| compound | system | method | remark | mean optical permittivity |
|---|---|---|---|---|
| tetragonal HfO2 (P42/nmc) | clamped to the polar phase's (011) plane at -3% biaxial strain, in its own lowest orientation | r2SCAN+rVV10 | not checked against measurements; the tetragonal cell is distorted, and is tetragonal only on average | 4.52 |
| tetragonal (P42/nmc) ZrO2 doped with 18.8 at.% Ce (cation basis) | stress-free, one quasi-random Zr26Ce6O64 cell | r2SCAN+rVV10 | not checked against measurements | 5.48 |
| La/Ta co-substituted Hf0.5Zr0.5O2 (monoclinic, P21/c) with cation fractions of 3.12% and 3.12%, respectively | stress-free, one quasi-random Hf15Zr15LaTaO64 cell | hybrid DFT (HSE06) | not checked against measurements | 4.41 |
| Ge-alloyed polar Pca2₁ Hf0.25Zr0.75O2 with Ge on 3.12% of cation sites | stress-free, one quasi-random Zr24Hf7GeO64 cell | DFT (LDA) | not checked against measurements | 5.40 |
| t-ZrO2:Bi (P42/nmc) with 18.8% Bi on the cation sublattice and 4.69% charge-compensating V_O on the O sublattice | stress-free, one quasi-random Zr26Bi6O61 cell | DFT (r2SCAN) | not checked against measurements; the tetragonal cell is distorted, and is tetragonal only on average; the cell is held, and may deform if free | 5.31 |
| tetragonal (P42/nmc) ZrO2 with Ca on 6.25% of the cation sites and compensating vacancies on 3.12% of the O sites | clamped to the polar phase's (001) plane at -2% biaxial strain, in its own lowest orientation, one quasi-random Zr30Ca2O62 cell | DFT (r2SCAN) | not checked against measurements | 4.93 |
| O-deficient, Tm-doped monoclinic Hf0.5Zr0.5O2 (P21/c), 18.8% of cation sites holding Tm and 4.69% of O sites empty for charge neutrality | stress-free, one quasi-random Hf13Zr13Tm6O61 cell | r2SCAN+rVV10 | not checked against measurements | 4.51 |
| polar o-Hf0.5Zr0.5O2 with 6.25% of the cations replaced by Zn and 3.12% of the O sites left vacant as compensation | stress-free, one quasi-random Hf15Zr15Zn2O62 cell | DFT-PBEsol | not checked against measurements | 5.24 |
| P42/nmc tetragonal ZrO2 containing 6.25% gallium and 6.25% vanadium on the metal sites | stress-free, one quasi-random Zr28Ga2V2O64 cell | r2SCAN+rVV10 | not checked against measurements; the tetragonal cell is distorted, and is tetragonal only on average | 5.09 |
| monoclinic (P21/c) HfO2 where Sc occupies 3.12% of the cation sites and F occupies 1.56% of the anion sites | stress-free, one quasi-random Hf31ScO63F cell | hybrid DFT (HSE06) | not checked against measurements | 4.23 |
| monoclinic (P21/c) HfO2 with Gd on 6.25% of the cation sites and Ta on 6.25% of the cation sites | stress-free, one quasi-random Hf28Gd2Ta2O64 cell | DFT (LDA) | not checked against measurements | 5.04 |
| Y,Ta-codoped polar orthorhombic ZrO2 (Pca2₁) with 3.12% Y and 3.12% Ta on the cation sites | stress-free, one quasi-random Zr30YTaO64 cell | r2SCAN+rVV10 | not checked against measurements | 5.05 |
| polar orthorhombic (Pca21) Hf0.5Zr0.5O2 with Bi on 12.5% of the cation sites and compensating vacancies on 3.12% of the O sites | stress-free, one quasi-random Hf14Zr14Bi4O62 cell | DFT (r2SCAN) | not checked against measurements | 5.03 |
| tetragonal (P42/nmc) HfO2 with uncompensated O vacancies on 4.69% of the O sites | stress-free, Hf32O61 cell | DFT-PBEsol | not checked against measurements; the cell is held, and may deform if free | 5.80 |
| P42/nmc tetragonal Hf0.5Zr0.5O2 containing 3.12% gallium and 3.12% tantalum on the metal sites | stress-free, one quasi-random Hf15Zr15GaTaO64 cell | DFT (LDA) | not checked against measurements | 5.41 |
| polar o-HfO2 with 9.38% of the cations replaced by Cd and 4.69% of the O sites left vacant as compensation | stress-free, one quasi-random Hf29Cd3O61 cell | DFT-PBEsol | not checked against measurements | 5.07 |
| t-HfO2:Ba (P42/nmc) with 3.12% Ba on the cation sublattice and 1.56% charge-compensating V_O on the O sublattice | stress-free, one quasi-random Hf31BaO63 cell | DFT (LDA) | not checked against measurements; the tetragonal cell is distorted, and is tetragonal only on average | 5.17 |
| O-deficient, Ba-doped monoclinic ZrO2 (P21/c), 9.38% of cation sites holding Ba and 4.69% of O sites empty for charge neutrality | stress-free, one quasi-random Zr29Ba3O61 cell | DFT (r2SCAN) | not checked against measurements | 4.74 |
| P42/nmc tetragonal ZrO2 containing 6.25% indium and 6.25% niobium on the metal sites | stress-free, one quasi-random Zr28In2Nb2O64 cell | DFT (LDA) | not checked against measurements | 5.63 |
| O-deficient, Gd-doped monoclinic Hf0.5Zr0.5O2 (P21/c), 12.5% of cation sites holding Gd and 3.12% of O sites empty for charge neutrality | stress-free, one quasi-random Hf14Zr14Gd4O62 cell | DFT (r2SCAN) | not checked against measurements | 4.58 |
| polar orthorhombic (Pca21) Hf0.5Zr0.5O2 with La on 6.25% of the cation sites, Sc on 6.25% of the cation sites and compensating vacancies on 3.12% of the O sites | stress-free, one quasi-random Hf14Zr14La2Sc2O62 cell | r2SCAN+rVV10 | not checked against measurements; the polar phase is strongly distorted | 4.81 |
| polar orthorhombic (Pca21) ZrO2 with N on 3.12% of the anion sites and H on 3.12% of the anion sites | stress-free, Zr32O60N2H2 cell | DFT (LDA) | not checked against measurements | 5.66 |
| gadolinium- and germanium-doped Pca2_1 ZrO2 with the two dopants on 12.5% and 6.25% of the cation sites respectively and 3.12% of the O sites vacant for charge compensation | stress-free, one quasi-random Zr26Gd4Ge2O62 cell | hybrid DFT (HSE06) | not checked against measurements; the polar phase is strongly distorted | 4.48 |
| t-Hf0.5Zr0.5O2:Ga (P42/nmc) with 6.25% Ga on the cation sublattice and 1.56% charge-compensating V_O on the O sublattice | clamped to the polar phase's (111) plane at -3% biaxial strain, in its own lowest orientation, one quasi-random Hf15Zr15Ga2O63 cell | DFT-PBEsol | not checked against measurements; the tetragonal cell is distorted, and is tetragonal only on average | 5.14 |